Calculated properties

| crystal | symmetry | case | functional | electron affinity [eV] |
|---|---|---|---|---|
| (100)-oriented Ti$_3$SnO$_8$ surface | P2 | outermost layer 2 O, subsurface TiSn, from the bulk band edges | r²SCAN | 5.37 |